First-principles data

Formula  System  Theory  Remark  Result
a-SiO$_2$ with a surface OH coverage of 4.1 per nm²  reaction O-H* + Mo(C6H6)2 → O-Mo(C6H6)(C6H6·H)*, surface cell area 1.45 nm², p = 10 Pa  transition-state theory on r2SCAN+rVV10  this method missed its lab check on sticking probabilities; a lower path may exist; one patch of a glass that a learned potential made; the slab has a lower form  activation energy of the reaction from the adsorbed state, from the local Arrhenius slope at 250 °C 0.93 eV; log10 of the prefactor of the reaction from the adsorbed state in s⁻¹ at 250 °C 12.3; base-10 logarithm of the unimolecular rate constant from the adsorbed state in s⁻¹ at 250 °C 3.3; log k$_b$ (base 10, backward reaction, s⁻¹) at 250 °C 5.0
amorphous Si$_3$N$_4$ with 4.3 NH$_2$ and 4.3 NH per 100 Å² of surface  reaction [C3H6Cl2Si]H* + RuO4 → [C3H6Cl2Si]ORuO2(OH)* at a full inhibitor layer of trichloro(propyl)silane (bound by Si(nPr)Cl3 + H* → SiC3H7Cl2* + HCl; 2.6 per nm²), surface cell area 1.16 nm², p = 10 Pa  transition-state theory on optB88-vdW//r2SCAN+rVV10  not checked against measurements; its edge-sharing tetrahedra may be unusually reactive; one patch of a glass that a learned potential made; the slab has a lower form; with estimated vibrations  activation energy of the reaction from the adsorbed state, from the local Arrhenius slope at 250 °C 1.08 eV; base-10 logarithm of the unimolecular rate constant from the adsorbed state in s⁻¹ at 250 °C 1.8; log k$_b$ (base 10, backward reaction, s⁻¹) at 250 °C -0.5; log10 of the reactive sticking coefficient at 250 °C -9.7